formula, case, theory, remark, result
reaction Hf(cyclo[CCHCHCHCH])(NH)* → Hf(NH)* + cyclo[CCHCHCHCH]* on Hf/N-terminated HfN(100), -, harmonic transition-state theory on r²SCAN+rVV10//rev-vdW-DF2, the same calculation in rev-vdW-DF2 missed its lab check on barriers; a much lower path may exist; DFT didn't follow the whole path; the saddle is mainly another motion than the bond's breaking, "200 °C forward rate constant, log10(k/s⁻¹) -10.2; 300 °C forward rate constant, log10(k/s⁻¹) -6.2; 400 °C forward rate constant, log10(k/s⁻¹) -3.4; log10 of the reverse rate constant in s⁻¹ at 300 °C, per site at unit coverages 5.7"
reaction Al(CH3CH(CH2)CH3)3Cl* → Al(CH3CH(CH2)CH3)2Cl* + CH3CH(CH2)CH3* on Al/Cu-terminated θ-CuAl2(101), -, harmonic transition-state theory on rev-vdW-DF2, this method missed its lab check on barriers, "200 °C forward rate constant, log10(k/s⁻¹) 9.4; 300 °C forward rate constant, log10(k/s⁻¹) 9.9; 400 °C forward rate constant, log10(k/s⁻¹) 10.3; log10 of the reverse rate constant in s⁻¹ at 300 °C, per site at unit coverages 2.1"
MoOF4(ads) → MoOF3(ads) + F(ads) on Mo(110) at a C2H5 precoverage of 3.6 nm⁻², slab area 1.12 × 10⁻¹⁴ cm² per cell, harmonic transition-state theory on r²SCAN+rVV10//rev-vdW-DF2, "the same calculation in rev-vdW-DF2 missed its lab check on clean surfaces' barriers; the layer rearranges into a higher form than its reference, and a lower one may exist; it may split as it lands; the barrier may be too high, as the path starts above the reactants' lowest state; may be too fast, as any rise to the separated fragments isn't counted", "200 °C forward rate constant, log10(k/s⁻¹) 6.4; 300 °C forward rate constant, log10(k/s⁻¹) 7.7; 400 °C forward rate constant, log10(k/s⁻¹) 8.6"
Al(CH3)2ClF* dissociation to Al(CH3)2F* + Cl* on the (110) face of Al-terminated D0₂₃ (ZrAl3-type) ZrAl3, -, harmonic transition-state theory on rev-vdW-DF2, "this method missed its lab check on barriers; the barrier may be too low, as DFT didn't follow the whole path", "200 °C forward rate constant, log10(k/s⁻¹) 7.2; 300 °C forward rate constant, log10(k/s⁻¹) 8.2; 400 °C forward rate constant, log10(k/s⁻¹) 8.8; log10 of the reverse rate constant in s⁻¹ at 300 °C, per site at unit coverages 7.8"